Simulation summary

Compound & System & Functional & Remark & Strongest-binding-site segregation energy, relative to the most stable site in bulk W (negative if bound) [eV] \\
\hline
Cu at the Σ5 (210)[001] symmetric tilt grain boundary in bcc W & 1.11 solute atoms per nm² & r²SCAN & this method missed its lab check & -1.68 \\